- rubidium thallium indium chloride (RbTlIn2Cl4) (space group P2/m, No. 10): PET-MAD-S 1.6 (machine-learned potential) formation energy -1.3 eV/atom
- Lu3Pd4 intermetallic (space group R-3, No. 148): DFT (PBEsol) D(E) averaged from about 0.4 eV below to about 0.4 eV above E_F 0.469 states/eV per atom
- rhodium germanide (RhGe4) (space group P3_121, No. 152): r2SCAN meta-GGA D(E) averaged from about 0.4 eV below to about 0.4 eV above E_F 0.234 states/eV per atom
- AlSCl (space group P3m1), sheet, 3 layers: vdW-DF-C09 (remark: doubtful) E_vac − E_CBM 6.9 eV
- yttrium boride (YB6) (space group Pm-3m, No. 221), Se_B, on 1 of 24 sublattice sites: DFT (PBEsol) a 4.167 Å, mean dopant–neighbour distance over the 5 closest atoms 2.279 Å, relative change in volume per atom 5.775 %
- TaFe4Al3 intermetallic (space group P4/mmm, No. 123): PET-OMat-S (machine-learned potential) second-order elastic constant C44 105.8 GPa, Poisson's ratio from the Hill-averaged bulk and shear moduli 0.273, longitudinal acoustic velocity (polycrystalline average) 6.261 km/s, polycrystalline transverse sound velocity 3.500 km/s, Debye temperature from elastic constants 499.7 K
- potassium lithium hafnium selenide (K2Li2HfSe4) (space group C2/m, No. 12), V_Li^0, 27-atom supercell, elemental reference states: DFT-LDA (remark: doubtful: it includes the strain energy of another functional's geometry) formation energy 3.0 eV
- TiCuAl intermetallic (space group Imma, No. 74), In_Al, on 1 of 12 sublattice sites: r2SCAN meta-GGA energy of substitution 1.1 eV
- NiSeS (space group P2_13, No. 198), Co_Ni, on 1 of 8 sublattice sites: DFT (PBEsol) (remark: doubtful: the average over energy may be far from the value at the Fermi level itself, and can even change the other way) D(E) averaged from about 0.4 eV below to about 0.4 eV above E_F 0.642 states/eV per atom
- Mg6S5Se (space group C2/m), (010) surface, 5.5 Å film: WC E_vac − E_CBM 4.0 eV
- CuAgAsO4 (space group I-4, No. 82), Ag_Cu^0, 28 atoms/cell: HSE06 hybrid DFT (remark: doubtful) computed largest E_g near the Fermi energy 1.108 eV, computed E_LUMO − E_HOMO 0.916 eV, net spin magnetic moment per cell 4 Bohr magnetons
- ZrHf4S5Se5 (space group Cm, No. 8), As_Se (site 5 of 5), on 1 of 10 sublattice sites: PET-MAD-S 1.6+D3(BJ) (machine-learned potential) energy of substitution 2.1 eV
- yttrium cobalt tin germanide (YCo4Sn2Ge4) (space group I-42m, No. 121), (001) facet, 4.2-Å-thick slab: DFT (PBEsol) surface formation energy 1.6 J/m²
- zirconium titanium nitride (ZrTi3N4) (space group I4/mmm, No. 139), (100) facet, 6.5-Å-thick slab: SevenNet-0 (machine-learned potential) surface formation energy 1.4 J/m²
- ruthenium aluminum germanide (Ru4AlGe5) (space group Amm2, No. 38): DFT-LDA magnetic moment 0.0 μB per atom
- Pt2Au intermetallic (space group P-3m1, No. 164), (0001) facet, 7.0-Å-thick slab: r2SCAN+SOC surface formation energy 1.5 J/m²
- potassium thallium gallium fluoride (K2TlGaF6) (space group R-3, No. 148), O_F, on 1 of 18 sublattice sites: HSE06 hybrid DFT avg. dopant–NN distance 1.917 Å, relative change in volume per atom -3.103 %
- Zr3S2Se4, S_Se^0 (site 2 of 2) in a sheet, 27 atoms/cell: HSE06 hybrid DFT VBM depth below vacuum 6.5 eV
- niobium selenide (Nb2Se) (space group P4/nmm, No. 129), nanosheet, 1L: r2SCAN+D3(BJ) cleavage energy 0.7 J/m²
- Ta5Al3 intermetallic (space group Cmmm, No. 65), Si_Al (next to 4 Al and 8 Ta), on 1 of 12 sublattice sites: r2SCAN meta-GGA D(E) averaged from about 0.4 eV below to about 0.4 eV above E_F 0.517 states/eV per atom
- HfZrCu6 intermetallic (space group Pmm2, No. 25), Au_Cu (site 3 of 4), on 1 of 24 sublattice sites: r2SCAN+rVV10 D(E) averaged from about 0.4 eV below to about 0.4 eV above E_F 0.445 states/eV per atom
- hafnium selenide (HfSe2) (space group Pca2_1, No. 29): WC atomic volume 22 Å³ per atom
- AgAl8 intermetallic (space group I4/mmm, No. 139): EAM (force field) bulk modulus 86 GPa
- Pt2Al3 (space group P-3m1), Mo substituting for Pt, 1 in 18: optB88-vdW (remark: doubtful: it includes the strain energy of another functional's geometry) energy of substitution 3.6 eV